First-principles data

PBEsol gives LiRaFeF6 (space group P312) a ΔH$_{f}$ of -2.90 eV/atom.

r2SCAN predicts that a (010)-oriented orthorhombic GaAlAsSb surface (space group Pmm2) (t$_{film}$ = 10.5 Å) has a CBM depth below vacuum of 4.19 eV.